Simulation summary

GGA-PBE run on RhSi [P21/c], (001) surface, 10.2 Å film finished: mean nearest-neighbor separation = 2.421 Å, distance between the top and bottom atomic planes of the slab = 8.185 Å, minimum distance between any two atoms = 2.391 Å
GGA-PBE run on 2H-ZnS, (101̄0) surface, film thickness 13.3 Å finished: mean nearest-neighbor separation = 2.311 Å, distance between the top and bottom atomic planes of the slab = 11.42 Å, minimum distance between any two atoms = 2.224 Å
GGA-PBEsol run on CuInTe2 [I-42d], (110) surface, 6.5 Å film finished: mean nearest-neighbor separation = 2.569 Å, distance between the top and bottom atomic planes of the slab = 4.740 Å, minimum distance between any two atoms = 2.493 Å
PBE+D3(BJ) run on ZnSiCS [R3m], sheet, 3 layers finished: mean nearest-neighbor separation = 1.954 Å, thickness excluding van der Waals radii = 14.99 Å, average layer spacing d_avg = 5.910 Å
GGA-PBEsol run on NiCuAl₂ [#123], (110) surface, film thickness 8.2 Å finished: mean nearest-neighbor separation = 2.460 Å, distance between the top and bottom atomic planes of the slab = 6.310 Å, minimum distance between any two atoms = 2.383 Å
rVV10 run on ordered Sn₀.₅Ge₀.₅Se [#26], freestanding sheet, 2-layer stack finished: mean nearest-neighbor separation = 2.665 Å, thickness excluding van der Waals radii = 8.578 Å, average layer spacing d_avg = 5.764 Å
GGA-PBEsol run on W3Mo4 [C2/m], (110) surface, 12.9 Å film finished: mean nearest-neighbor separation = 2.633 Å, distance between the top and bottom atomic planes of the slab = 11.93 Å, minimum distance between any two atoms = 2.508 Å
GGA-PBE run on TaTiSi2, (100) film, about 7 Å thick (on the ordered crystal's own axes), with V for the outermost Ti finished: mean nearest-neighbor separation = 2.536 Å, thickness excluding van der Waals radii = 5.437 Å, shortest interatomic distance between a substituted site and the remainder of the film = 2.426 Å
r²SCAN run on Pb₃SSe₂ [#71], (001) surface, film thickness 6.4 Å finished: mean nearest-neighbor separation = 2.965 Å, distance between the top and bottom atomic planes of the slab = 4.216 Å, minimum distance between any two atoms = 2.912 Å
GGA-PBEsol run on Rb₂Pd₃Se₄ [#70], (010) surface, film thickness 8.3 Å finished: mean nearest-neighbor separation = 2.638 Å, distance between the top and bottom atomic planes of the slab = 6.875 Å, minimum distance between any two atoms = 2.365 Å
GGA-PBEsol run on TaWO₄, (100) thin film, approximately 10 Å in thickness, {110}-oriented in the parent tetragonal frame, selenium in place of the outermost oxygen finished: mean nearest-neighbor separation = 2.062 Å, thickness excluding van der Waals radii = 11.57 Å, shortest interatomic distance between a substituted site and the remainder of the film = 2.605 Å
GGA-PBEsol run on chalcopyrite In₀.₅Ga₀.₅P, (110) surface, film thickness 8.0 Å finished: mean nearest-neighbor separation = 2.382 Å, distance between the top and bottom atomic planes of the slab = 6.655 Å, minimum distance between any two atoms = 2.314 Å
GGA-PBEsol run on RuCuAl4 [P21/m], (100) surface, 4.1 Å film finished: mean nearest-neighbor separation = 2.444 Å, distance between the top and bottom atomic planes of the slab = 2.167 Å, minimum distance between any two atoms = 2.404 Å
GGA-PBE run on orthorhombic PdSi, (010) surface, film thickness 5.2 Å finished: mean nearest-neighbor separation = 2.409 Å, distance between the top and bottom atomic planes of the slab = 3.140 Å, minimum distance between any two atoms = 2.402 Å
r²SCAN run on ordered TiNiGe₀.₅Si₀.₅ [#11], (010) surface, film thickness 3.7 Å finished: mean nearest-neighbor separation = 2.349 Å, distance between the top and bottom atomic planes of the slab = 2.354 Å, minimum distance between any two atoms = 2.325 Å
r²SCAN run on Ni₃Sn₄ [#12], (001) surface, film thickness 5.0 Å finished: mean nearest-neighbor separation = 2.536 Å, distance between the top and bottom atomic planes of the slab = 2.965 Å, minimum distance between any two atoms = 2.517 Å
GGA-PBEsol run on MoP [#187], (112̄0) surface, film thickness 6.4 Å finished: mean nearest-neighbor separation = 2.392 Å, distance between the top and bottom atomic planes of the slab = 5.050 Å, minimum distance between any two atoms = 2.359 Å
GGA-PBE run on Hf₃CN₂ [#139], (110) surface, film thickness 11.4 Å finished: mean nearest-neighbor separation = 2.225 Å, distance between the top and bottom atomic planes of the slab = 9.331 Å, minimum distance between any two atoms = 2.150 Å
GGA-PBEsol run on B1 TaC, (001) surface, film thickness 6.7 Å finished: mean nearest-neighbor separation = 2.152 Å, distance between the top and bottom atomic planes of the slab = 4.625 Å, minimum distance between any two atoms = 2.074 Å
PBE+D3(BJ) run on O1-NiO2 [P-3m1], sheet, 2 layers finished: mean nearest-neighbor separation = 1.880 Å, thickness excluding van der Waals radii = 6.358 Å, average layer spacing d_avg = 4.464 Å
GGA-PBEsol run on In [Fm-3m], (001) surface, 7.0 Å film finished: mean nearest-neighbor separation = 3.265 Å, distance between the top and bottom atomic planes of the slab = 4.575 Å, minimum distance between any two atoms = 3.265 Å
GGA-PBE run on CsCl-type KI, (110) surface, film thickness 6.1 Å finished: mean nearest-neighbor separation = 3.639 Å, distance between the top and bottom atomic planes of the slab = 3.175 Å, minimum distance between any two atoms = 3.639 Å
GGA-PBE run on Ti₂PBr [#187], (112̄0) surface, film thickness 5.0 Å finished: mean nearest-neighbor separation = 2.464 Å, distance between the top and bottom atomic planes of the slab = 5.645 Å, minimum distance between any two atoms = 2.417 Å
GGA-PBEsol run on GaAlO3 [R3c], (11-20) surface, 7.3 Å film finished: mean nearest-neighbor separation = 1.845 Å, distance between the top and bottom atomic planes of the slab = 6.841 Å, minimum distance between any two atoms = 1.759 Å
GGA-PBEsol run on Ag₂NiSn [#31], (100) surface, film thickness 9.1 Å finished: mean nearest-neighbor separation = 2.690 Å, distance between the top and bottom atomic planes of the slab = 7.115 Å, minimum distance between any two atoms = 2.562 Å
GGA-PBEsol run on ZrGeO₄ [#65], (010) surface, film thickness 6.7 Å finished: mean nearest-neighbor separation = 1.912 Å, distance between the top and bottom atomic planes of the slab = 6.125 Å, minimum distance between any two atoms = 1.840 Å
GGA-PBEsol run on ordered Hf₀.₅Ti₀.₅Ge [#38], (010) surface, film thickness 7.6 Å finished: mean nearest-neighbor separation = 2.664 Å, distance between the top and bottom atomic planes of the slab = 5.980 Å, minimum distance between any two atoms = 2.603 Å
GGA-PBEsol run on pyrite-type PtSb₂, (001) surface, film thickness 9.7 Å finished: mean nearest-neighbor separation = 2.615 Å, distance between the top and bottom atomic planes of the slab = 7.893 Å, minimum distance between any two atoms = 2.603 Å
GGA-PBE run on TaSi₂ [#70], (001) surface, film thickness 8.7 Å finished: mean nearest-neighbor separation = 2.572 Å, distance between the top and bottom atomic planes of the slab = 6.737 Å, minimum distance between any two atoms = 2.533 Å
GGA-PBEsol run on Zn2STe [P3m1], (11-20) surface, 4.0 Å film finished: mean nearest-neighbor separation = 2.322 Å, distance between the top and bottom atomic planes of the slab = 2.857 Å, minimum distance between any two atoms = 2.243 Å
GGA-PBE run on NaIn [#221], (110) surface, film thickness 16.1 Å finished: mean nearest-neighbor separation = 3.257 Å, distance between the top and bottom atomic planes of the slab = 15.41 Å, minimum distance between any two atoms = 3.176 Å
GGA-PBEsol run on L21 MnRh₂Sn, (110) surface, film thickness 8.8 Å finished: mean nearest-neighbor separation = 2.624 Å, distance between the top and bottom atomic planes of the slab = 6.960 Å, minimum distance between any two atoms = 2.549 Å